Computed values

r2SCAN meta-GGA gives Sc11Ga20WO48 [F222, #22] a formation energy of -2.60 eV/atom.
r2SCAN meta-GGA gives Mn3FeAl4 [P4/mmm, #123] a formation energy of -0.29 eV/atom.
r2SCAN+rVV10 gives TiIr [Pm-3m] a formation energy of -0.83 eV/atom.
r2SCAN meta-GGA gives TiPdSi [Pnma, #62] a formation energy of -0.87 eV/atom.
r2SCAN meta-GGA gives MgZrNi4 [F-43m] a formation energy of -0.38 eV/atom.
r2SCAN0 gives Ba11Sr4CdO16 [I4/mmm, #139] a formation energy of -2.65 eV/atom.
r2SCAN meta-GGA gives Pd3Sb [Pmmn, #59] a formation energy of -0.38 eV/atom.
revTPSS predicts that Re3Ni7 [C2/m] has a formation energy of 0.06 eV/atom.
r2SCAN+rVV10 gives Ti3NbPb2C2 [P3m1] a formation energy of -0.62 eV/atom.
r2SCAN meta-GGA gives La2ReO5 [I4/m, #87] a formation energy of -3.07 eV/atom.
r2SCAN meta-GGA gives Hf6Ni7Ga16 [Fm-3m, #225] a formation energy of -0.49 eV/atom.
r2SCAN+U predicts that Ni8InSn8O3(BO3)15 [R3, #146] has a formation energy of -2.14 eV/atom.